Computed values

r²SCAN predicts that iron on a nickel site at an antiphase domain boundary lying on (110) in cubic NiAl (Pm3̄m) (1/2[11̄1] shift, after a sideways translation away from the ideal geometry) has a Bader charge of Fe at the site nearest the fault plane of -1.58 e, a nearest-neighbor distance of Fe on the site nearest the fault plane of 2.47 angstrom, a QTAIM charge of Fe at a site remote from the fault of -2.16 e, a Fe nearest-neighbour distance far from the fault plane of 2.474 angstrom and a ΔV_rel at a site remote from the fault plane of 0.7 Å³.
r²SCAN gives a substitutional iron dopant (FeCu) in cubic Cu (Fm3̄m) a partial charge on iron from Bader analysis of 0.47 e, a local magnetic moment on Fe of 2.92 μB, a relaxation volume of 1.4 Å³ and a d_min(Fe-Cu) of 2.54 angstrom.
r²SCAN predicts that Fe substituting for Ti at the (001) stacking fault in orthorhombic TiSi₂ (Fddd) (fault vector 1/4[110], cell axes ordered b < a < c) has a Bader charge of Fe at the site nearest the fault plane of 0.15 e, a nearest-neighbor distance of Fe on the site nearest the fault plane of 2.496 angstrom, a QTAIM charge of Fe at a site remote from the fault of 0.16 e, a Fe nearest-neighbour distance far from the fault plane of 2.49 angstrom and a ΔV_rel at a site remote from the fault plane of -6.2 Å³.
r²SCAN+rVV10 gives one Fe atom adsorbed on suspended graphene with an SW(55-77) defect (in its adsorbed configuration) an atoms-in-molecules (AIM) charge on Fe of 0.57 e, a m_Hirshfeld(Fe) of 3.86 μB, a total magnetization of 4 μB and a shortest Fe–C interatomic distance of 2.04 angstrom.
r²SCAN+rVV10 predicts that one Fe atom on free-standing monolayer 1H-MoS2 with two neighbouring empty S columns (where it lands) has an atoms-in-molecules (AIM) charge on Fe of 0.43 e, a m_Hirshfeld(Fe) of 3.16 μB, a total magnetization of 4 μB, a shortest Fe–S interatomic distance of 2.44 angstrom and a shortest Fe–Mo interatomic distance of 2.49 angstrom.
r²SCAN gives iron diffusion by exchange with a vacancy in tetragonal TiAl₃ (I4/mmm) (substituting for Al, as a complex with a vacant Al site) a Bader charge on Fe in the most stable configuration of -0.60 e, a local magnetic moment on Fe in the most stable configuration of 2.91 μB, a relaxation volume in the lowest-energy state of -3.8 Å³, a shortest Fe–Ti interatomic distance in the most stable configuration of 2.67 angstrom and a shortest Fe–Al interatomic distance in the most stable configuration of 2.79 angstrom.
r²SCAN gives W-site Fe at the energy barrier top for 1/2[111̄] shear on (112) in cubic W (Im3̄m) a Bader charge of Fe at the site nearest the fault plane of -0.03 e, a nearest-neighbor distance of Fe on the site nearest the fault plane of 2.647 angstrom, a QTAIM charge of Fe at a site remote from the fault of 0.11 e, a Fe nearest-neighbour distance far from the fault plane of 2.729 angstrom and a ΔV_rel at a site remote from the fault plane of -3.0 Å³.
r²SCAN predicts that Fe substituting for W at the (110) stacking fault in tetragonal WSi₂ (I4/mmm) (1/4[11̄1] translation across the fault plane) has a Bader charge of Fe at the site nearest the fault plane of 0.10 e, a nearest-neighbor distance of Fe on the site nearest the fault plane of 2.513 angstrom, a QTAIM charge of Fe at a site remote from the fault of 0.13 e, a Fe nearest-neighbour distance far from the fault plane of 2.564 angstrom and a ΔV_rel at a site remote from the fault plane of -3.2 Å³.